First-principles data

At the PBEsol level, the (11-20) surface plane of HgP2 (mercury phosphide) (P63/mmc) (9.9 Å thick film) (remark: doubtful) shows a density of states within about 0.2 eV of the Fermi level of 0.271 states/eV per atom. According to PBEsol, the (110) surface of Co2ZnSi (Fm-3m) (7.9 Å film) has a density of states within about 0.2 eV of the Fermi level of 0.776 states/eV per atom. At the HSE06 level, CoNiAs (cobalt nickel arsenide) (P-62m) shows a density of states within about 0.2 eV of the Fermi level of 0.299 states/eV per atom. At the HSE06 level, a (11-20) thin film of LaTaSi3 (lanthanum tantalum silicide) (roughly 9 angstroms thick, using the ordered phase's crystallographic axes, outermost silicon atoms replaced by germanium) shows a density of states within about 0.2 eV of the Fermi level of 0.499 states/eV per atom.